crystal	space group	system	functional	remark	result
pristine (11̄02) facet of α-phase Al₂O₃	-	N atom (bonded to 2 H and C, and to Al of the surface; donating an H bond to O) of intact adsorbed aniline, surface coverage 0.82 nm⁻²	PBEsol ΔSCF on r²SCAN+rVV10 geometries	not checked against measurements	ΔE_B(N 1s) relative to N bound to 2 H and C in aniline vapor 0.50 eV
amorphous HfO2 between TaN(001) electrodes with 4.8 more O per nm²	-	N atom (bonded to 4 Ta at 2.02 to 2.15 Å; 2.7 Å from the defect's centre; 0.4 Å into the electrode from the electrode's outer plane) at interstitial N (1.6 Å into the amorphous HfO2 from the electrode's outer plane) in a stack	LAK ΔSCF on r²SCAN geometries	atoms' shifts narrowly missed their lab check; one small model of the interface; the stack has a lower, rebuilt form; includes a wider rearrangement of the stack	N 1s core-level shift relative to the same atom in the defect-free structure -1.07 eV
amorphous HfO₂ with a surface OH density of 6.7 nm⁻²	-	N atom (in C7H11HfN; bonded to 2 C and Hf, and to Hf of the surface) of the adsorbed product of the step O-H* + O-Hf(C5H5)(NMe2)2* → (O)2Hf(C5H5)(NMe2)* + HNMe2 (earlier: HfCp(NMe2)3 binds at O-H and loses NMe2 as HNMe2), surface coverage 0.84 nm⁻²	HSE06 ΔSCF on r²SCAN+rVV10 geometries	not checked against measurements; one small patch, and a learned potential made the glass; the product may have lower forms	nitrogen 1s core-electron binding-energy shift relative to N bonded to 2 C and Hf in gaseous HfCp(NMe2)3, averaged over 3 such atoms -0.29 eV
clean (100) surface of TiN	-	N atom (bonded to 2 C and Hf, and to Ti of the surface; one of 3 alike) of intact adsorbed Hf(NEtMe)4, surface coverage 0.56 nm⁻²	PBEsol ΔSCF on r²SCAN+rVV10 geometries	not checked against measurements; the hole is probably overscreened in this small cell	core-level N 1s binding-energy shift (relative to N bonded to 2 C and Hf in gaseous Hf(NEtMe)4, after adding the adsorbate-free surface's work function) -0.83 eV
bare diamond(100), with symmetric dimers (2×1)	-	N atom (in C4H12NSi; bonded to 2 C and Si) of reacted SiMe3(NMe2) (split into C4H12NSi (on C) and CH3 (on C)), coverage 0.99 per nm²	r²SCAN ΔSCF on r²SCAN+rVV10 geometries	not checked against measurements; other products may be lower	ΔE_B(N 1s) relative to N bound to one Si and 2 C in gaseous (CH3)3SiN(CH3)2 0.36 eV; initial-state N 1s binding-energy shift vs. N bound to 2 C and Si in gas-phase (dimethylamino)trimethylsilane (DMATMS) 2.35 eV; ΔBE_FS(N 1s) (final-state term, vs N bonded to 2 C and Si in gas-phase Me3SiNMe2) -1.99 eV
clean (101̄0) surface of AlN	-	N atom (in C5H16NSi2; bonded to H and 2 Si, and to Al of the surface) of reacted SiMe3(NHSiMe3) (split into C5H16NSi2 (on Al and N) and CH3 (on Al)), surface coverage 0.59 nm⁻²	PBEsol ΔSCF on r²SCAN+rVV10 geometries	not checked against measurements; other products may be lower	shift in N 1s binding energy relative to N bonded to H and 2 Si in SiMe3(NHSiMe3) gas 0.82 eV
SiO₂/Si₃N₄ stack	-	N atom (bonded to 2 Si at 1.62 to 1.65 Å with an angle of 135°; 3.4 Å from the defect's centre; 2.6 Å into the amorphous Si3N4 from the interface) at a Si dangling bond (backed by two N and one O) with As in place of the Si (charge -1; spin moment 1 μB; 0.1 Å into the amorphous Si3N4 from the interface) in a stack	PBEsol ΔSCF on HSE06 geometries	atoms' shifts narrowly missed their lab check; one small model of the interface; the mean of any spin-split line	N 1s core-level shift relative to the same atom in the defect-free structure -2.35 eV
wurtzite gallium mononitride	No. 186	As_{N}-Be_{Ga} pair, charge +1, atom: N with 1 Be at 1.74 Å, 2 Ga at 2.02 Å and 1 As at 2.22 Å, 1.7 Å from the defect	PBEsol ΔSCF on r²SCAN geometries	such values missed their lab check; less sure, as charge may have moved towards the hole	ΔE_B(N 1s) relative to the perfect crystal 0.81 eV